Computed values

Within r²SCAN, a Ga atom (bonded to 4 O; 3.35 Å from the defect) at interstitial H (charge +1; as a hydroxyl; nearest metals Ga at 2.4 Å, Zn at 2.5 Å, Zn at 2.7 Å, Zn at 2.7 Å and Zn at 3.2 Å) in amorphous InGaZnO4 of low density (4.75 g/cm³) (remark: such values missed their lab check; a learned potential made the glass) is found to have a ⁷¹Ga NMR quadrupolar coupling parameter C_Q of 27.5 MHz and an asymmetry parameter of the nuclear quadrupole interaction of 0.71.
the gas-phase dissociation SnHI2 → SnI2 + H was studied in CCSD(T)//ωB97X-D3(BJ) (remark: not checked against measurements), where its D_0 equals 1.20 eV.
A tin dopant on a dysprosium site in cubic dysprosium(III) oxide (Wyckoff 8a site with 6 O neighbours, mean distance 2.28 Å, chemical potentials set to the elemental phases) was studied in rev-vdW-DF2 with HSE06 band edges (remark: the guest's 4f shell is frozen; not checked against measurements), where its E<sub>form</sub> (E<sub>F</sub> at midgap) equals 4.75 eV and its ground-state defect charge for E<sub>F</sub> − E<sub>V</sub> = E<sub>g</sub>/2 equals 1 e.
Within r2SCAN+rVV10, the reaction O-H* + SiMe3(NMe2) → O-SiMe3* + HNMe2 (first ligand exchange) on α-quartz SiO2(0001) with 9.7 geminal silanols per nm² (surface cell area 1.44 nm²) is found to have a zero-point energy correction to the activation energy from the adsorbed state of 0.07 eV, a ΔZPE of the transition state relative to the separated reactants of 0.03 eV, a ZPE correction to the adsorption energy of the unreacted adsorbed state of -0.03 eV and a zero-point energy correction to the reaction energy from the separated reactants to the separated products of 0.04 eV.
gaseous SnMe(NH2)⁻ (doublet, anion of: amido(methyl)tin) was studied in ωB97X-D3(BJ), where its vibrational zero-point energy equals 1.603 eV, its lowest harmonic vibrational frequency equals 110 cm-1 and its largest harmonic wavenumber equals 3590 cm-1.
Within HISS, C on Si's site near the interface of SiO2 on the polar faces of 4H-SiC (1.4 Å into the 4H-SiC from interface 2, the C face, (000-1), of 4H-SiC against SiO2, at a site bonded to 4 C) (remark: one site in one model; a metastable level in HSE06; the same calculation in HSE06 missed its lab check) is found to have a +1/0 trap level above the valence band edge of 4H-SiC of 0.20 eV.
An oxygen–vacancy defect pair (O<sub>N</sub>–V<sub>N</sub>) in AlN (aluminium nitride) (charge +1, spin 1/2, about Cs symmetry, nucleus: O with 4 Al at 1.90 to 1.99 Å, part of the defect, 1.99 Å from the atom with the most spin) was studied in HSE, where its ¹⁷O Fermi contact term equals -106 MHz, its ¹⁷O axial hyperfine parameter b with A∥ = a + 2b equals -7.78 MHz, its ¹⁷O quadrupolar coupling constant C<sub>Q</sub> equals 0.79 MHz, its nuclear quadrupole coupling asymmetry η equals 0.37, its spin density integrated over the atom's Voronoi cell equals 0.070 electrons and its PAW-sphere s spin population of the atom equals 0.011 electrons.
SiI<sub>2</sub>/C54-TiSi<sub>2</sub>(131) (Si/Ti-terminated, axis convention a < b < c) was studied in detailed balance with unit sticking on r2SCAN+rVV10//rev-vdW-DF2 (remark: the same calculation in rev-vdW-DF2 missed its lab check on binding energies; some starts fell apart, so it may be short-lived), where its base-10 logarithm of the desorption rate constant in s⁻¹ at 200 °C equals -17.6, its base-10 logarithm of the desorption rate constant in s⁻¹ at 300 °C equals -11.5 and its base-10 logarithm of the desorption rate constant in s⁻¹ at 400 °C equals -7.3.
Within ωB97M-V/SMD//B3LYP-D4 with no outer waters, the aqueous conversion of [Ru(C2H3O2)2(H2O)4]⁺ (octahedral, doublet, ligand bound by 2 carboxyl O) to [Ru(C2H3O2)(C2H4O2)(OH)(H2O)3]⁺ (octahedral, doublet, ligand bound by 2 carboxyl O, protonated at carboxyl O) (balanced by liquid water; ligand, in any protonation state: acetate) (remark: not checked against measurements) is found to have a standard-state Gibbs free energy change (25 °C) of 4.6 kJ mol⁻¹.
An O atom (bonded to S, and to Al of the surface) of intact adsorbed SO2 on clean (110) surface of NiAl (surface concentration Γ = 1.08 nm⁻²) was studied in RPBE ΔSCF on r2SCAN+rVV10 geometries (remark: not checked against measurements), where its BE(O 1s) + Φ(adsorbate-free surface) − BE(O 1s, O bonded to S in SO<sub>2</sub> gas) equals -4.23 eV.
the elementary step CCHCHCCCH<sub>2</sub>CC* + O* → CCHCHCCCHCC* + OH* on Ir(211) was studied in harmonic transition-state theory on optB88-vdW//rev-vdW-DF2 (remark: the same calculation in rev-vdW-DF2 missed its lab check on barriers), where its log10 of the site-normalized forward rate constant in s⁻¹ at unit coverages, 200 °C equals -6.7, its log10 of the site-normalized forward rate constant in s⁻¹ at unit coverages, 300 °C equals -3.4, its log10 of the site-normalized forward rate constant in s⁻¹ at unit coverages, 400 °C equals -1.1 and its log10 of the site-normalized backward rate constant in s⁻¹ at unit coverages, 300 °C equals -0.1.
Within ωB97X-D3(BJ), the reactant complex of the gas-phase reaction Si(CH3)3(NHSi(CH3)3) + C6H5OH → Si(CH3)3(OC6H5) + Si(CH3)3(NH2) (singlet; second reactant: a molecular model of a phenolic hydroxyl; surface modeled: an oxidised carbon mask, or a resist) is found to have a Si-N bond length (bond that breaks during the reaction) of 1.75 Å, a MBO(Si–N) for the bond broken during the reaction of 0.97, a H-O bond length (bond that breaks during the reaction) of 0.98 Å, a MBO(H–O) for the bond broken during the reaction of 0.91, a Si-O bond distance (bond that forms during the reaction) of 3.67 Å and a Mayer bond order (MBO) of the Si–O bond created during the reaction of 0.03.
Within LC-ωPBE-D3(BJ)/SMD//B3LYP-D4 with no outer waters, the aqueous conversion of [Sb(SO4)(OH)(H2O)2] (seesaw, singlet, ligand bound by 1 sulfuryl O) to [Sb(SO4)(OH)(H2O)] (seesaw, singlet, ligand bound by 2 sulfuryl O) (balanced by liquid water; ligand, in any protonation state: sulfate) (remark: not checked against measurements) is found to have a standard-state Gibbs free energy change (25 °C) of -4.7 kJ mol⁻¹.
the gas-phase dissociation SbCl2(NMe2)⁻ → SbCl2 + NMe2⁻ was studied in ωB97M-V//ωB97X-D3(BJ) (remark: not checked against measurements), where its ΔE<sub>diss</sub>(0 K) equals 3.37 eV.
The etch step (*Si)2(*SiH)SiH + H2O(g) + H2O(g) → (*Si)(*SiH)SiH(OH) + *SiH + H2O(g) (H2O breaking the Si-Si back bond, with a second H2O as the proton's relay) on (2×1)-reconstructed Si(100) carrying one H on every dimer atom (surface unit cell of 1.18 nm²) was studied in transition-state theory on rev-vdW-DF2//r2SCAN+rVV10 (remark: r2SCAN+rVV10 missed its lab check on barriers), where its base-10 logarithm of the forward rate constant in s⁻¹ at 25 °C, with the adsorbed state as the initial state equals -13.4, its base-10 logarithm of the forward rate constant in s⁻¹ at 250 °C, with the adsorbed state as the initial state equals -3.3 and its base-10 logarithm of the forward rate constant in s⁻¹ at 600 °C, with the adsorbed state as the initial state equals 1.9.
Al(N(CH3)3) adsorbed on W(110) was studied in RPBE//rev-vdW-DF2 (remark: the same calculation in rev-vdW-DF2 missed its lab check), where its ΔE<sub>form</sub> (ref. Al(s), CH<sub>4</sub>(g), NH<sub>3</sub>(g), H<sub>2</sub>(g)) equals 1.74 eV.
Within r²SCAN, a Zn atom (bonded to 4 O; 3.29 Å from the defect) at interstitial H (charge +1; as a hydroxyl; nearest metals Ga at 2.5 Å, Zn at 2.5 Å, Zn at 2.6 Å, Zn at 2.7 Å and In at 2.8 Å) in amorphous phase of In-Ga-Zn-O with 1:1:4 cation stoichiometry (remark: such values missed their lab check; a learned potential made the glass) is found to have an electric quadrupole interaction constant C_Q(⁶⁷Zn) of 19.3 MHz and an asymmetry parameter of the nuclear quadrupole interaction of 0.68.
A magnesium dopant on a zirconium site in monoclinic zirconium oxide (charge -1, spin 1/2, about C1 symmetry, nucleus: O with 3 Zr at 2.05 to 2.20 Å, 2.71 Å from the atom with the most spin) was studied in r2SCAN on HSE06 geometries (remark: this charge is never the stable one; in a test radical the isotropic part was over 25% off the all-electron value), where its ¹⁷O Fermi contact term equals -13.7 MHz and its ¹⁷O axial hyperfine parameter b with A∥ = a + 2b equals -10.8 MHz.
tetragonal ZrO<sub>2</sub> in P42/nmc with Ge on 12.5% of cation sites, dopants filling adjacent cation planes in sequence, normal to b of the polar phase (Zr<sub>28</sub>Ge<sub>4</sub>O<sub>64</sub> supercell, cell shape and volume relaxed to zero stress) was studied in r2SCAN+rVV10 (remark: not checked against measurements), where its VRH bulk modulus equals 204 GPa and its VRH shear modulus equals 76 GPa.
Within ωB97M-V//ωB97X-D3(BJ), the MoBr<sub>2</sub>(CO)<sub>2</sub>⁻ + CO dissociation channel of gas-phase MoBr<sub>2</sub>(CO)<sub>3</sub>⁻ (remark: not checked against measurements) is found to have a ΔE<sub>diss</sub>(0 K) of 1.18 eV.
the gas-phase reaction Ta(NEt2)5 + H2O → Ta(NEt2)4(OH) + HNEt2 was studied in r2SCAN-D4//PBE0-D3(BJ) (remark: not checked against measurements), where its reaction enthalpy ΔH<sub>r</sub> at T = 298 K equals -65.0 kJ mol⁻¹.
Intact adsorbed pyridine on bare (010) surface of NiSi (space group Pnma, b < a and b < c) (surface concentration Γ = 0.89 nm⁻²) was studied in r2SCAN on r2SCAN+rVV10 geometries (remark: the thin slab distorts; the surface is metastable, as it has a lower form), where its work function after adsorption equals 3.93 eV.
the electron-induced cleavage of a free GeH(GeH<sub>3</sub>) molecule into neutral GeH, the GeH<sub>3</sub>⁺ fragment ion and 2 outgoing electrons was studied in PBE0-D3(BJ)//ωB97X-D3(BJ) (remark: not checked against measurements), where its minimum energy thermochemically required for the reaction at 0 K equals 10.35 eV.
A surface N atom (bonded to H and 2 Si; 0.3 Å below the adsorbate-free surface's top heavy atom) beside reacted PH3 (split into PH2 (on Si) and H (on N)) on bare (0001) face of beta-Si<sub>3</sub>N<sub>4</sub> (surface concentration Γ = 0.67 nm⁻²) was studied in r2SCAN+rVV10 (remark: the surface is metastable, as it has a lower form; other products may be lower), where its N-H bond distance equals 1.02 Å, its shortest N-Si bond distance equals 1.65 Å and its max. N-Si bond distance equals 1.77 Å.